Simulation summary

Within WC, intermetallic AgCuPdSn (space group No. 6) is found to have a DOS near E$_F$ (about ±0.2 eV) of 0.355 states/eV per atom.
SbFeO3 (space group R3c) (no spin) was studied in LAK, where its DOS near E$_F$ (about ±0.2 eV) equals 0.601 states/eV per atom.
Within vdW-DF2, the silver antimonide Ag$_3$Sb (space group No. 187) (-1% biaxial strain in the (0001) plane) (remark: doubtful) is found to have a DOS near E$_F$ (about ±0.2 eV) of 0.375 states/eV per atom and an average Fermi velocity of 9.234 10⁵ m/s.
Within LDA+U, Li4CuFeO4 (space group P2/m) is found to have a DOS near E$_F$ (about ±0.2 eV) of 0.141 states/eV per atom, a spin polarization around the Fermi energy of -31.44 % and a largest on-site spin moment of 3.476 Bohr magnetons.